Calculated properties

At the r2SCAN level, CuMo6Se8 (R-3) shows a volume of 20.6 Å³/atom.
According to r2SCAN, Mg6RuO8 (Fm-3m) has a mean spins with what they induce (Ru) of 1.97 μB.
According to r2SCAN, Au1 Ca1 Pd1 Si2 (I-4m2) has a width of hyperbolic range of 0.00 eV and a mean interband ε2 from 800 to 2500 nm of 24.
According to r2SCAN, LaZnAsO (R-3m) has a field gradient Vzz (O) of -1.26 ×10²¹ V/m², a field gradient's asymmetry (O) of 0.00, a quadrupole coupling size (O) of 0.779 MHz and a highest NQR line (O) of 0.234 MHz.
At the r2SCAN+U shifted to the HSE06 gap level, Mn1 O24 P6 Sb2 Ti3 (P1) shows a computed onset above band gap of 0.00 eV, an onset of direct absorption at 10 per μm of 1.52 eV, a direct absorption at 589 nm of 0.00 per μm and an efficiency of an ideal solar cell 0.5 μm thick by direct absorption of 15.5 %.
At the r2SCAN+U level, Bi1 Fe1 O6 Sr2 (Fm-3m) shows a volume of 13.3 Å³/atom.
At the r2SCAN+rVV10 shifted to the HSE06 gap level, Rb5US5 (C2/m) shows a refractive index at 589 nm (at 17° from a) of 2.06, a refractive index at 589 nm (at 38° from c) of 2.09 and a refractive index at 589 nm (along b) of 2.13.
At the r2SCAN+U level, As1 Ni1 O6 Sr2 (Fm-3m) shows an absorption of a small sphere in water (400 to 700 nm) of 1.7 μm²/μm³ and an absorption of a small sphere in water (700 to 1350 nm) of 17 μm²/μm³.